DFT results

formula & symmetry & case & method & quadrupole coupling eQVzz/h of ⁹¹Zr [MHz] & net spin on the atom (in its Voronoi cell) [electrons] \\
\hline
monoclinic ZrO$_{2}$ & P2$_{1}$/c & pair made of a carbon dopant on an oxygen site and a lanthanum dopant on a zirconium site (CO–LaZr), charge 0, spin 1/2, on the O site with 4 Zr at a mean 2.21 Å, about C1 symmetry, nucleus: Zr with 6 O at 2.03 to 2.22 Å and 1 C at 2.54 Å, 2.54 Å from the atom with the most spin & DD-PBE0 on HSE06 geometries & -32.8 & 0.061 \\